First-principles data

r2SCAN meta-GGA run on Re2Os2Ir [R-3m] finished: total magnetic moment per atom = 0.0 μ_B/atom